Simulation summary

## Ti12Al3Ge in Pmmm
DFT (r2SCAN) results
number of 3d electrons per titanium atom in filled states: 2.9
normalized first moment of the occupied Ti 3d projected density of states about E_F: -1.28 eV
number of 3p electrons per aluminum atom in filled states: 2.7
normalized first moment of the occupied Al 3p projected density of states about E_F: -2.31 eV
number of 4s electrons per germanium atom in filled states: 1.4
normalized first moment of the occupied Ge 4s projected density of states about E_F: -9.35 eV

## Pd(AsF6)2 in P-1
r2SCAN+rVV10 results
average Pd Bader charge: 1.27 e
average As Bader charge: 3.23 e
average F Bader charge: -0.65 e